Computed values

| compound | symmetry | case | method | remark | activation energy of diffusion at a fixed vacancy concentration [eV] |
|---|---|---|---|---|---|
| Ti3SiC2 | P63/mmc, hexagonal | vacancy-mediated migration of silver, substitutional on the Si site, paired with V_Si | RPBE on r²SCAN geometries | the same calculation in r2SCAN missed its lab check | 0.71 |
| ZrSi2 | Cmcm | Ni migration by the vacancy mechanism, on Zr's site, paired with a vacancy of Zr, axes c < a < b | PBEsol on r²SCAN geometries | the same calculation in r2SCAN missed its lab check | 3.39 |
| AlTa2C | P63/mmc, hexagonal | vacancy-mediated migration of platinum, substitutional on the Al site, paired with V_Al | RPBE on r²SCAN geometries | the same calculation in r2SCAN missed its lab check | 0.72 |
| W2C | P-31m, trigonal | vacancy-mediated migration of lanthanum, substitutional on the W site, paired with V_W | PBEsol on r²SCAN geometries | the same calculation in r2SCAN missed its lab check | 2.12 |
| MoSi2 | I4/mmm, tetragonal | vacancy-mediated migration of cobalt, substitutional on the Si site, paired with V_Si | PBEsol on r²SCAN geometries | the same calculation in r2SCAN missed its lab check; may not be converged with the cell's size; an upper bound | 0.54 |
| PtAl2 | Fm-3m | Ir migration by the vacancy mechanism, on Al's site, paired with a vacancy of Al | PBEsol on r²SCAN geometries | the same calculation in r2SCAN missed its lab check | 1.19 |
| AlOs | Pm-3m, cubic | vacancy-mediated migration of manganese, substitutional on the Os site, paired with V_Os | PBEsol on r²SCAN geometries | the same calculation in r2SCAN missed its lab check; an upper bound | 2.94 |
| ZrB2 | P6/mmm, hexagonal | vacancy-mediated migration of osmium, substitutional on the Zr site, paired with V_Zr | r2SCAN | this method missed its lab check; may not be converged with the cell's size | 4.31 |